Compound	Symmetry	Functional	Result	observed
Fe3Zn5(110)	Cmmm	r²SCAN	surface energy σ 1.62 J/m2	-
Sr3Ga2O6	C2/c	r²SCAN	ΔHf -2.48 eV atom⁻¹	-
SrZrO3	Pnma	r²SCAN	calculated band gap Eg 4.28 eV	-
CuAuF5	P-1	r²SCAN+U	magnetization M 0.00 Bohr magnetons per atom	-
Li2RhGe	F-43m	r²SCAN	ΔHf -0.52 eV atom⁻¹	-
Sr4IrO6	R-3c	HSE06	B (HSE06) 104 GPa; G_HSE06 48 GPa; Young's modulus calculated with HSE06 125 GPa	-
zincblende BeS	-	HSE06	calculated band gap Eg 4.07 eV	band gap 5.5 eV
SrSi6N8	Imm2	AFQMC on cohesion (with the RPA's size correction)	auxiliary-field QMC cohesive energy E_coh 5.898 eV atom⁻¹; relative correlation contribution to the cohesive energy 37 %	-
Mg3MoN4	I-42m	r²SCAN	bulk elastic modulus 132 GPa	-
L10 MgIn	-	r²SCAN	ΔHf -0.14 eV atom⁻¹	-
Sc6Te2Se(30-31)	P-62m	r²SCAN	surface energy σ 1.11 J/m2	-
Cu3AsS4	P-43m	r²SCAN	magnetization M 0.00 Bohr magnetons per atom	-
NdFe4B4	P42/n	r²SCAN	G 112 GPa; modulus of elasticity 272 GPa	-
BiCu3S4	Pmn21	r²SCAN	crystal density 5.44 g/cm³; decomposition energy (negative if stable) 38 meV atom⁻¹; cohesive energy of the solid 3.50 eV atom⁻¹; total density of states (TDOS) at EF 0.78 per eV per atom	-
calcite-type SrCO3	-	diffusion Monte Carlo on cohesion (with LDA's fixed nodes)	cohesive energy E_coh from diffusion quantum Monte Carlo 5.95 eV atom⁻¹	-
MgBeTe2	I-42d	DD-r²SCANH with spin-orbit coupling	calculated band gap Eg 3.09 eV	-